## cubic MnS<sub>2</sub> [No. 205], lattice parameters set to MnSe<sub>2</sub> values
GGA-PBEsol results
spin polarization near the Fermi level: -18.55 %
largest atomic spin magnetic moment: 2.859 μB
experiment: unstrained MnS2 (Pa-3): ordered moment 5 μB (for Mn, 4.2 K)

## CuAu-ordered GaAlN<sub>2</sub> [No. 115], +3% strain applied along the [001] axis
DFT-LDA results
volume: 10.8 Å3/atom